Q: What does DFT (r2SCAN) give for Ba₂CuSe₃ (Pnma)?
A: The cell volume per atom is 29.3 A^3/atom.